Computed values

DFT-r2SCAN run on TlAuI6 (C2/m), (010) surface, 11.2 Å film finished: surface energy = 0.08 J/m2
rSCAN run on AlB2-type ScB₂, P substitutional on B, 1 in 16 finished: density of states within about 0.4 eV of the Fermi level = 0.269 states/eV per atom
DFT-r2SCAN run on Ag-Zn-Sn compound Ag₆Zn₆Sn (C2/m), Cd substitutional on Ag (site 3 of 3), 1 in 12 (remark: doubtful: the cells may differ in a second way, such as a distortion that only some of them made, so their differences needn't come from the stated change) finished: lattice constant a = 10.99 Å, lattice constant b = 8.801 Å, lattice constant c = 5.085 Å, mean distance from the doped site to its 14 nearest neighbours = 3.051 Å, change in volume per atom = 1.239 %
DFT-r2SCAN run on ZrFe10Si2 (C2/m), neutral Si vacancy, 26-atom cell finished: mean outward shift of the defect site's first shell of neighbours = -0.025 Å, largest shift of a host atom = 0.123 Å
HISS run on Ag₂Te₂Se (001) surface (C2/m), 17.1 Å film (remark: doubtful: it includes the strain energy of another functional's geometry) finished: surface energy = 0.87 J/m2
rVV10 run on Sn₃ZnO₄ (tin zinc oxide) (Amm2), freestanding sheet, 3 layers finished: hole mass (harmonic mean over directions) = 6.067 m_e
optB86b-vdW run on Ta3NbO10 (P1), neutral O vacancy (site 1 of 10), 28-atom cell, from the pure elements (remark: doubtful: it includes the strain energy of another functional's geometry) finished: defect formation energy = 6.27 eV
DFT (LDA) run on Hf2IrSi2 (Immm), (100) surface, 7.5 Å film finished: density of states within about 0.2 eV of the Fermi level = 0.711 states/eV per atom